Computed values

r2SCAN-D4/SMD//B3LYP-D4 with 12 explicit outer waters predicts that the reaction [Ni(NH$_3$)$_4$(H$_2$O)$_2$]²⁺ + NH$_3$ ⇌ [Ni(NH$_3$)$_5$(H$_2$O)]²⁺ + H$_2$O in aqueous solution (remark: the same calculation in ωB97M-V/SMD missed its lab check; the method's mean absolute error on like measurements is 1.9 log units) has a log10 of the binding constant at 25 °C of 4.4.